First-principles data

## cubic silver tantalum selenide (Ag3TaSe4) [P-43m]
rMS-RPBEl results
mh* (harmonic average over directions): 0.676 m_0

## VCr3S6 [R-3]
r²SCAN+rVV10 results
remark: not the ground state
mh* (harmonic average over directions): 1.005 m_0
maximum spin magnetic moment on a single atom: 2.918 Bohr magnetons

## monoclinic K2LiScI3Br3 [Cm]
BEEF-vdW results
remark: doubtful
mh* (harmonic average over directions): 1.443 m_0

## orthorhombic Cd3Hg2STe4 [Imm2]
r²SCAN results
remark: doubtful: the gap is so narrow that the bands may be inverted
mh* (harmonic average over directions): 0.089 m_0

## MgCdSeS [Pc]
r²SCAN results
mh* (harmonic average over directions): 0.615 m_0
largest normal-mode wavenumber at the simulation cell's Brillouin-zone center: 336.0 cm⁻¹
ΔE_mix vs. Pc MgCdSe2 and Pc MgCdS2: 20.33 meV per atom

## HfTi2Ru3Fe3Ge3 [Imm2]
HSE results
mh* (harmonic average over directions): 0.294 m_0
ΔE_mix vs. F-43m TiRuFeGe and F-43m HfRuFeGe: 8.852 meV per atom

## monoclinic Zn2As3Br [C2/c]
r²SCAN+D3(BJ)-ATM results
mh* (harmonic average over directions): 0.564 m_0

## Au2HPS4 [P1]
GGA-PBEsol results
remark: doubtful
mh* (harmonic average over directions): 0.949 m_0

## monoclinic Bi2Se2IBr [Pm]
LDA results
mh* (harmonic average over directions): 1.857 m_0
Hill shear modulus: 11.26 GPa
E_Hill: 29.10 GPa
ν_VRH: 0.292

## TiGe2O6 [P-31m]
GGA-PBEsol results
mh* (harmonic average over directions): 1.026 m_0
Hill shear modulus: 138.2 GPa
E_Hill: 346.6 GPa
elastic modulus C11: 431.4 GPa
elastic modulus C12: 170.1 GPa

## tetragonal cesium copper carbide (CsCuC2) [P4/mmm]
LDA results
remark: doubtful
mh* (harmonic average over directions): 0.674 m_0

## orthorhombic tin zinc telluride (SnZn4Te5) [Imm2]
r²SCAN results
mh* (harmonic average over directions): 0.577 m_0

## AgBiW2O8 [P-1]
GGA-PBEsol results
mh* (harmonic average over directions): 1.781 m_0
Hill shear modulus: 39.37 GPa
E_Hill: 102.6 GPa
ν_VRH: 0.303
speed of sound (longitudinal, polycrystalline): 4.090 km/s

## Ga2PbBr6 [R3]
rVV10 results
mh* (harmonic average over directions): 1.132 m_0
Hill shear modulus: 5.85 GPa
E_Hill: 15.22 GPa
elastic modulus C11: 23.82 GPa
elastic modulus C12: 8.87 GPa

## monoclinic Ba4SeS5 [Cm]
r²SCAN results
remark: doubtful
mh* (harmonic average over directions): 0.814 m_0

## trigonal strontium niobium oxide (SrNb2O6) [P-31m]
GGA-PBEsol results
remark: doubtful
mh* (harmonic average over directions): 3.487 m_0